DFT results

monoclinic Ge₄S₂SeTe (Cm, #8), (010) face, 7.9 Å slab by DFT (PBE) -> calculated Eg (direct) 0.886 eV
fcc platinum by DFT (r2SCAN) -> density of states within about 0.2 eV of the Fermi energy 1.818 states/eV per atom, ⟨vF⟩ 4.182 10⁵ m/s